Computed values

Compound; System; Method; Remark; Result
Cu2O(100) slab with 5.6 bridge-bonded OH per nm² (native Cu oxide model); reaction HfCp2Cl2 → Hf(C5H5)2Cl* + Cl* (HfCp2Cl2 = dichlorobis(cyclopentadienyl)hafnium), 1.43 nm² periodic slab model; HSE06-D3(BJ)//r2SCAN+rVV10; not checked against measurements; energy change from isolated reactants to adsorbed products, surface annealed -1.42 eV
Pt(111)/wz-Al0.67Sc0.33N(0001)/Pt(111) heterostructure under short-circuit conditions; 8 cation planes thick, ordered alloy with zigzag chains of the rarer cation, fcc Pt strained to fit the film, abrupt single-domain model, with 1/3 N removed for each outermost cation at its top interface, polarized toward the top interface; RPBE on r2SCAN+rVV10 geometries; "the same calculation in HSE06 missed its lab check; a band edge may be pinned at the Fermi level"; "electron barrier Φ_e at the interface with negative bound polarization charge 1.44 eV; electron barrier Φ_e at the interface with positive bound polarization charge 0.19 eV; φ_Bp at the interface where P points from the electrode into the film 1.16 eV; Φ_p (P pointing toward the interface) 2.40 eV"